First-principles data

| Crystal | System | Functional | Remark | Initial-state In 1s binding-energy shift (relative to its element's mean in the defect-free film) [eV] | Initial-state In 1s binding-energy shift (relative to the same atom without the defect) [eV] |
|---|---|---|---|---|---|
| InGaZnO4 in the amorphous phase | In atom (bonded to 5 O; 3.24 Å from the defect) at interstitial H (charge -1; as H on metal; nearest metals Ga at 1.8 Å, In at 2.0 Å, Zn at 2.3 Å, Ga at 2.9 Å and In at 3.2 Å) | r²SCAN | not checked against measurements; a learned potential made the glass; usually not the lowest form at this charge; includes a lasting rearrangement of the glass; without the cell's charged background, about 0.2 eV higher per unit of positive charge; with the core hole its sign may differ | -0.23 | 0.00 |